{"compound": "spinel Yb2MnSe4", "method": "EV93", "remark": "4f moments left out", "DOS within ~0.4 eV of EF [states/eV per atom]": 0.009, "largest local magnetic moment (spin contribution) [Bohr magnetons]": 4.218}
{"compound": "Li2BaAs2", "space_group": "I4/mmm", "system": "(100) surface plane, film thickness 9.0 Å", "method": "r2SCAN meta-GGA", "E_vac − E_VBM [eV]": 2.88}
{"compound": "Pb2SeTe", "space_group": "Pmn21", "system": "Cl substituting for Te, 1 in 8", "method": "DFT (PBEsol)", "calculated E_gap (HOMO-LUMO) [eV]": 0.000}
{"compound": "Pd6AuIn8", "space_group": "R-3", "system": "(11-20) surface, 7.8 Å film", "method": "r2SCAN+SOC", "calculated band gap [eV]": 0.00}
{"compound": "Sr2CaNbO6", "space_group": "P2_1/c", "system": "v_Nb^0 defect, simulation box of 40 atoms", "method": "r2SCAN meta-GGA", "DOS within ~0.4 eV of EF [states/eV per atom]": 0.242}
{"compound": "PtAg3HgCu3", "space_group": "Pmmm", "method": "r2SCAN meta-GGA", "heat of formation [eV per atom]": 0.07}
{"compound": "ZnIn2SiO6", "space_group": "R-3", "system": "Sn_Si defect, 1/4 substitution", "method": "DD-RSH-CAM", "calculated widest band gap in the vicinity of the Fermi level [eV]": 4.137, "calculated E_gap (HOMO-LUMO) [eV]": 4.137}
{"compound": "Ti3CrPt12", "space_group": "P4/mmm", "method": "rMS-RPBEl", "DOS within ~0.4 eV of EF [states/eV per atom]": 0.571, "near-EF spin polarization [%]": 32.64, "largest local magnetic moment (spin contribution) [Bohr magnetons]": 3.318}
{"compound": "MnCo2Ni4", "space_group": "Cm", "method": "r2SCAN meta-GGA", "calculated band gap [eV]": 0.00}
{"compound": "MnGeO3", "space_group": "Cmcm", "system": "neutral Mn vacancy, 30-atom cell", "method": "r2SCAN meta-GGA", "remark": "not the ground state; doubtful: two programs disagree under PBEsol", "total magnetic moment per cell [Bohr magnetons]": 23}
{"compound": "MgGdIn", "space_group": "P-62m", "method": "r2SCAN meta-GGA", "remark": "doubtful: the average over energy may be far from the value at the Fermi level itself, and can even change the other way", "DOS within ~0.4 eV of EF [states/eV per atom]": 0.339, "near-EF spin polarization [%]": 20.89}
{"compound": "Ca2LuSbO6", "space_group": "R-3", "system": "v_Ca^0 defect, 40-atom cell, μi = μi(pure element)", "method": "HSE06 hybrid DFT", "remark": "doubtful: it includes the strain energy of another functional's geometry", "E_form [eV]": 10.36}
{"compound": "Tl2PdHgCl6", "space_group": "C2/m", "system": "Pb_Tl defect, 1/6 substitution", "method": "DFT (PBEsol)", "total magnetic moment per cell [Bohr magnetons]": 0.999, "largest local magnetic moment (spin contribution) [Bohr magnetons]": 0.241}
{"compound": "MgTiAuAg", "space_group": "F-43m", "system": "(110) surface plane, film thickness 11.4 Å", "method": "HSE06 hybrid DFT", "DOS within ~0.2 eV of EF [states/eV per atom]": 0.392}
{"compound": "Se4TeO", "space_group": "C2", "method": "rev-vdW-DF2", "heat of formation [eV per atom]": -0.06}
{"compound": "V2Rh3", "space_group": "Immm", "system": "(110) surface, 6.5 Å film", "method": "r2SCAN meta-GGA", "mean nearest-neighbor separation [angstrom]": 2.451, "height difference between the highest and lowest nuclei in the film [angstrom]": 4.360, "min. internuclear distance [angstrom]": 2.425}
{"compound": "Pd4Ni2Ge2Si", "space_group": "Amm2", "system": "(010) surface plane, film thickness 5.4 Å", "method": "DFT (PBEsol)", "work function Φ [eV]": 4.72}
{"compound": "hafnium(IV) selenide", "space_group": "R-3m", "system": "freestanding sheet, 4-layer-thick film", "method": "DFT-LDA", "E_vac − E_VBM [eV]": 5.52}
{"compound": "Cu2CdSnSeTe3", "space_group": "Cm", "system": "Pb substituting for Cu, 1 in 8", "method": "DFT (PBEsol)", "DOS within ~0.4 eV of EF [states/eV per atom]": 0.226}
{"compound": "Sc3Pd2Al3Si", "space_group": "P-62m", "system": "(10-10) surface plane, film thickness 18.4 Å", "method": "WC", "calculated band gap [eV]": 0.00}
{"compound": "BaMgPdAl", "space_group": "R3m", "method": "DFT-LDA", "remark": "doubtful: it includes the strain energy of another functional's geometry", "heat of formation [eV per atom]": -0.40}
{"compound": "Na3BrI2", "space_group": "Immm", "system": "I_Br^0 defect, 30-atom cell, μi = μi(pure element)", "method": "DFT-LDA", "remark": "doubtful: it includes the strain energy of another functional's geometry", "E_form [eV]": 0.43}
{"compound": "Ba8Sr4O11N", "space_group": "C2", "method": "DFT-LDA", "largest local magnetic moment (spin contribution) [Bohr magnetons]": 0.523}
{"compound": "bismuth orthotantalate", "space_group": "Cm", "system": "(010) surface plane, film thickness 7.9 Å", "method": "SCAN", "E_vac − E_VBM [eV]": 6.75}
{"compound": "Zr3Ti3CoSeS", "space_group": "P-6", "method": "LAK", "remark": "doubtful: it includes the strain energy of another functional's geometry", "heat of formation [eV per atom]": -0.71}
{"compound": "TaMoSiC3", "space_group": "P3m1", "system": "N substituting for C (next to 3 Mo and 1 Ta), 1 in 12", "method": "TM", "remark": "doubtful: the average over energy may be far from the value at the Fermi level itself, and can even change the other way", "DOS within ~0.4 eV of EF [states/eV per atom]": 0.419}
{"compound": "CsTeSe3", "space_group": "P2_1/c", "system": "(001) surface plane, film thickness 19.6 Å", "method": "HSE06 hybrid DFT", "surface formation energy [J/m²]": 0.14}
{"compound": "SrMg2Sn2", "space_group": "P4/nmm", "system": "v_Mg^0 defect (4-fold site), simulation box of 30 atoms", "method": "SG4", "DOS within ~0.4 eV of EF [states/eV per atom]": 0.329}
{"compound": "Li3PS2O2", "space_group": "Fmm2", "method": "DFT (PBEsol)", "mean S NN distance [angstrom]": 2.042}
{"compound": "Cd5HgTe6", "space_group": "P1", "system": "Bi substituting for Cd (site 4 of 5), 1 in 10", "method": "r2SCAN meta-GGA", "remark": "doubtful", "substitution energy E_sub [eV]": 2.23}
{"compound": "Rb2SrSnTe4", "space_group": "I-42m", "system": "(001) surface plane, film thickness 19.9 Å", "method": "HSE06 hybrid DFT", "calculated lowest direct bandgap [eV]": 1.785}
{"compound": "SrCa4Au2", "space_group": "P2_1/m", "system": "(001) surface plane, film thickness 8.1 Å", "method": "r2SCAN meta-GGA", "work function Φ [eV]": 2.56}